First-principles data

YOsB4 (Pbam, no. 55); r2SCAN meta-GGA; L*: 69; color coordinate a*: 0.00; CIE b*: -2; CIELAB chroma C*: 2
ScCuZn2 (Fm-3m, no. 225); r2SCAN meta-GGA; L*: 74; color coordinate a*: 9; CIE b*: 12; CIELAB chroma C*: 15
CaPtGa3 (Cmcm, no. 63); r2SCAN meta-GGA; L*: 81; color coordinate a*: -1; CIE b*: 5; CIELAB chroma C*: 6
SrMgRhCu (R3m, no. 160); r2SCAN meta-GGA; L*: 77; color coordinate a*: -1; CIE b*: 1; CIELAB chroma C*: 2
Y2Pd7Al12 (P-6, no. 174); r2SCAN meta-GGA; L*: 77; color coordinate a*: 2; CIE b*: 2; CIELAB chroma C*: 3
TaSbSe4 (C2/m, no. 12); r²SCAN+rVV10; L*: 67; color coordinate a*: 5; CIE b*: 5; CIELAB chroma C*: 7
Nb10Ge7 (P-31m, no. 162); r2SCAN meta-GGA; L*: 77; color coordinate a*: 1; CIE b*: 3; CIELAB chroma C*: 4
Sr2CuGeSi2 (Fmmm, no. 69); r2SCAN meta-GGA; L*: 71; color coordinate a*: -2; CIE b*: -3; CIELAB chroma C*: 4
TiTaSe4 (P2/m, no. 10); r²SCAN+rVV10; L*: 65; color coordinate a*: 7; CIE b*: 17; CIELAB chroma C*: 18
Pd5ZnSi (P4/mmm, no. 123); r2SCAN meta-GGA; L*: 80; color coordinate a*: 2; CIE b*: -2; CIELAB chroma C*: 3
Y2RhZn6 (P-3m1, no. 164); r2SCAN meta-GGA; L*: 81; color coordinate a*: 2; CIE b*: 1; CIELAB chroma C*: 2
BaNiRhCu (R3m, no. 160); r2SCAN meta-GGA; L*: 79; color coordinate a*: 0.00; CIE b*: 1; CIELAB chroma C*: 1
AgGaAl6 (P4/mmm); r2SCAN meta-GGA; L*: 96; color coordinate a*: 0.00; CIE b*: 0.00; CIELAB chroma C*: 0.00
Fe3Co3Si2 (R3m, no. 160); r2SCAN meta-GGA; L*: 81; color coordinate a*: -5; CIE b*: -1; CIELAB chroma C*: 5
Ba2InGa3Al4 (P-4m2); r2SCAN meta-GGA; L*: 81; color coordinate a*: 0.00; CIE b*: -3; CIELAB chroma C*: 3
PdPt4Au4 (I4/mmm, no. 139); r2SCAN meta-GGA; L*: 84; color coordinate a*: 1; CIE b*: 5; CIELAB chroma C*: 5
LaScZn17 (R3m); r2SCAN meta-GGA; L*: 84; color coordinate a*: -1; CIE b*: -3; CIELAB chroma C*: 3
MgCu4Ge2 (R-3m, no. 166); r2SCAN meta-GGA; L*: 81; color coordinate a*: 3; CIE b*: 11; CIELAB chroma C*: 12
Mg4Ag3Ga4 (C2/m, no. 12); r2SCAN meta-GGA; L*: 89; color coordinate a*: -1; CIE b*: 0.00; CIELAB chroma C*: 1
Sc2Rh2GaAl3 (Cm); r2SCAN meta-GGA; L*: 77; color coordinate a*: 3; CIE b*: 5; CIELAB chroma C*: 6
Sr5Al6 (P-6m2, no. 187); r2SCAN meta-GGA; L*: 77; color coordinate a*: -1; CIE b*: 3; CIELAB chroma C*: 3
BaCuZnSi2 (I-4m2, no. 119); r2SCAN meta-GGA; L*: 72; color coordinate a*: -1; CIE b*: -3; CIELAB chroma C*: 3
Y2Pd2Si3 (Cmcm); r2SCAN meta-GGA; L*: 75; color coordinate a*: 0.00; CIE b*: 3; CIELAB chroma C*: 3
Pd2PtAu (R3m, no. 160); r2SCAN meta-GGA; L*: 85; color coordinate a*: 0.00; CIE b*: 2; CIELAB chroma C*: 2
CaRhIrGa2 (P4/nmm, no. 129); r2SCAN meta-GGA; L*: 82; color coordinate a*: 0.00; CIE b*: 3; CIELAB chroma C*: 3
Ba2Ir2GaSn3 (Cm, no. 8); r2SCAN meta-GGA; L*: 70; color coordinate a*: 4; CIE b*: 3; CIELAB chroma C*: 5
SrMg5Sn3 (Cmcm, no. 63); r2SCAN meta-GGA; L*: 81; color coordinate a*: 1; CIE b*: -3; CIELAB chroma C*: 3
Sc3Ti2NbN6 (C2/m, no. 12); r2SCAN meta-GGA; L*: 70; color coordinate a*: 17; CIE b*: 34; CIELAB chroma C*: 38
Sc3Ir2Ag (P4/mmm, no. 123); r2SCAN meta-GGA; L*: 74; color coordinate a*: 5; CIE b*: 15; CIELAB chroma C*: 16
Y3Mg3NiPt2 (P-62m); r2SCAN meta-GGA; L*: 82; color coordinate a*: -5; CIE b*: 4; CIELAB chroma C*: 6
ScPtAg (Cmcm, no. 63); r2SCAN meta-GGA; L*: 76; color coordinate a*: -2; CIE b*: 10; CIELAB chroma C*: 10
Sr3Pd8Cu (R3m); r2SCAN meta-GGA; L*: 78; color coordinate a*: 0.00; CIE b*: 4; CIELAB chroma C*: 4